We ran DFT (LDA) on GaAlMgTe4 in C2 (remark: doubtful: it includes the strain energy of another functional's geometry) and found that its formation energy referenced to the I-4 phases of MgGa2Te4 and MgAl2Te4 is 2.414 meV/atom.